DFT results

Compound, Functional, Energy from the start [eV]
"Si: silicon with 3 O added, structure 678558", PBEsol, -0.30